Crystal	Symmetry	System	Theory	Remark	Formation energy [eV/atom]
Cr5Mn3	Im-3m, cubic	-	DFT-r2SCAN	-	0.36
SrCaPtCuAl4	P1	-	DFT-r2SCAN	-	-0.61
Co5Si3	Cmmm, orthorhombic	-	DFT-PBEsol	-	-0.58
Pt5RhMg6	Cmmm, orthorhombic	-	DFT-PBEsol	-	-0.76
GaTlCl6	C2, monoclinic	-	rev-vdW-DF2	-	-1.00
Sc4ZnMnSe8	F-43m, cubic	-	DFT-PBEsol	-	-1.35
Mg3SSe2	P3m1	-	DFT-r2SCAN	-	-1.53
sodium hexafluoroplatinate(IV)	P-3m1, trigonal	-	PET-MAD-S 1.6 (machine-learned potential)	-	-2.25
Cr3Nb5	P4/mmm, tetragonal	-	PET-OMat-S (machine-learned potential)	-	0.06
Nb4CrB6	Cmmm	-	MS0	doubtful: it includes the strain energy of another functional's geometry	-0.58
Hf2GeSi2	P4/mbm, tetragonal	-	DFT-r2SCAN	-	-0.35
Bi4GeSe3	P2/c, monoclinic	-	SevenNet-0 (machine-learned potential)	doubtful: it relaxed to a cell whose proportions differ from the given one's by over 8%	-0.15
AlKSeS	P-1, triclinic	ordering with P-1 symmetry, 43% of pairs unlike	DFT-HSE06	-	-1.35
Zn2BiSbO6	R-3	-	DFT-r2SCAN	-	-1.55
Ti3WS7Te	Pm, monoclinic	-	rev-vdW-DF2	-	-1.11
CdZn3Mg4Te8	C2, monoclinic	-	DFT (LDA)	-	-0.53
SrReF6	R-3	-	SevenNet-l3i5 (machine-learned potential)	-	-2.81
Mo2PbSrO8	I-4, tetragonal	-	DFT-HSE06	-	-2.22
AuNiZr2	Pmc2_1, orthorhombic	-	optB88-vdW	doubtful: it includes the strain energy of another functional's geometry	-0.47
Ga2Li2S3Te	C2, monoclinic	-	PBEsol+D3(BJ)	-	-0.96
CdPt8	I4/mmm, tetragonal	-	revTPSS	doubtful: it includes the strain energy of another functional's geometry	-0.08
InLi2Ce	P4/mmm, tetragonal	-	MS0	-	-0.06
VCo5Al2	R-3m	-	DFT-PBEsol	doubtful	-0.32
V8Ge	I4/mmm, tetragonal	-	r2SCAN+rVV10	-	-0.13
chlorothiazide form I (C7H6ClN3O4S2)	-	-	r2SCAN+D3(BJ)	-	-0.36
Sn3GaMg4Ba2	P-4m2, tetragonal	-	DFT-r2SCAN	-	-0.52
MoCa2O4	I4/mmm, tetragonal	-	RPA@r2SCAN	-	-2.63
CuAuSr2P2	P-6m2, hexagonal	-	DFT-r2SCAN	-	-0.99
AuK2Rb3Sb2	R-3m, rhombohedral	-	DFT-HSE06	-	-0.52
AlIrCoTi	P4_222, tetragonal	-	N12	doubtful: it includes the strain energy of another functional's geometry	-0.76
C10Br8N2	P2_1/c, monoclinic	-	MS-PBEl	doubtful: it includes the strain energy of another functional's geometry	0.45
LiAu2Sb	P4/mmm, tetragonal	-	RPA@r2SCAN	-	-0.19